Simulation summary

r²SCAN run on intermetallic YCr2Al20 (space group Fd-3m) finished: phonon free energy F_ph(50 K) = 44 meV per atom, phonon free energy F_ph(100 K) = 42 meV per atom, phonon free energy F_ph(200 K) = 30 meV per atom, phonon free energy F_ph(298 K) = 9 meV per atom, phonon free energy F_ph(600 K) = -97 meV per atom, phonon free energy F_ph(1000 K) = -297 meV per atom
r2SCAN with spin–orbit coupling run on zinc arsenide ZnAs2 (space group P21/c) (remark: The undoped crystal's own electrons and holes change the coefficient by 10 μV/K or more up to 10¹⁸ per cm³ at 600 K and up to 10¹⁹ at 900 K, and the second set's often at heavier doping and lower temperature too. Those values hang on the gap, and on giving electrons and holes the same relaxation time. r2SCAN usually makes a gap too narrow. HSE06 gives these bands a gap of 0.91 eV) finished: intrinsic σ/τ along the most conductive axis at room temperature = 0.00016 ×10¹⁸ per Ω m s, intrinsic σ/τ along the most conductive axis at 600 K = 0.062 ×10¹⁸ per Ω m s, intrinsic σ/τ along the most conductive axis at 900 K = 0.62 ×10¹⁸ per Ω m s, relaxation-time-normalized conductivity at room temperature (undoped, second-highest principal value) = 5.5e-05 ×10¹⁸ per Ω m s, relaxation-time-normalized conductivity at 600 K (undoped, second-highest principal value) = 0.019 ×10¹⁸ per Ω m s, relaxation-time-normalized conductivity at 900 K (undoped, second-highest principal value) = 0.16 ×10¹⁸ per Ω m s
r²SCAN run on TiCuGe (space group Pnma) finished: pressure derivative of the highest mode frequency = 4.0 cm-1/GPa, Grüneisen parameter of the highest-frequency mode = 2.03, minimum mode Grüneisen parameter γ_min (ω ≥ 50 cm-1) = 1.1, B_0 = 147 GPa
r²SCAN run on Ca(PF6)F (space group P-1), at a temperature of 300 K finished: heat-carrier mean free path (median) = 4.5 nm, thermal-conductivity-weighted median phonon group velocity = 2.6 km/s, τ_median of heat-conducting phonons = 2.0 ps
r2SCAN+U run on strontium manganese oxide Sr3MnO5 (space group I4/mcm) (remark: has imaginary modes) finished: softest phonon mode frequency (negative if unstable) = -128 cm-1, ω_max = 831 cm-1, highest LO phonon frequency at Γ = 818 cm-1
r²SCAN run on Sr2PN3 (space group Cmce) finished: electron Fröhlich parameter α_e = 1.67, binding energy of the electron polaron = 106 meV, electron polaron mass = 0.75 m_0, Fröhlich coupling constant α for holes = 2.53, hole polaron binding energy = 159 meV, hole effective mass including the polaron correction = 2.1 m_0
r2SCAN with spin–orbit coupling run on BiTeSe3 (space group P21/m) (remark: The undoped crystal's own electrons and holes change the coefficient by 10 μV/K or more up to 10²¹ per cm³ at 300 K, up to 10²¹ at 600 K and up to 10²¹ at 900 K, and the second set's often at heavier doping and lower temperature too. Those values, of which some even have their sign reversed, hang on the overlap, and on giving electrons and holes the same relaxation time. r2SCAN can close a real gap. HSE06 gives these bands no gap) finished: intrinsic carrier density at room temperature = 2.7e+21 cm^-3, intrinsic carrier density at 600 K = 2.6e+21 cm^-3, intrinsic carrier density at 900 K = 2.6e+21 cm^-3
r2SCAN+U run on barium iron tantalum oxide Ba2FeTaO6 (space group Fm-3m), at a temperature of 600 K finished: κ_L = 3.6 W/(m·K), κ_L (isotopically pure) = 3.6 W/(m·K), κ_L at 100 nm grain size = 3.1 W/(m·K), lattice thermal diffusivity α_L = 1.2 mm²/s, volumetric specific heat at constant volume = 2.93 MJ/(m³ K), anharmonic phonon linewidth as a percentage of phonon frequency (weighted by heat capacity) = 4.9